Cu$_2$SiO$_4$ (I$\bar{4}$2d, #122) by DFT-PBEsol (remark: doubtful) → lowest zone-centre optic mode frequency (negative when imaginary) 92.70 cm-1